First-principles data

amorphous SiO2 with 4.1 OH per nm², band of the Si-O stretch of OH bonded to Si (the higher in wavenumber of 2 such; 2 modes per cell) at the reacting site after the step O-H* + SiMe3(NMe2) → O-SiMe2(NMe2)* + CH4, 1.5 nm² cell by r²SCAN+rVV10 (remark: one small patch, and a learned potential made the glass; the product may have lower forms) => average length of the bonds undergoing the stretching vibration 1.605 Å